First-principles data

| Formula | Space group | Functional | Magnetic moment per atom [Bohr magnetons per atom] |
|---|---|---|---|
| tetragonal Sr3Cu2O4I2 | I4/mmm | r2SCAN+U+rVV10 | 0.00 |
| tetragonal LiEuUF8 | I-4 | r2SCAN+U | 0.73 |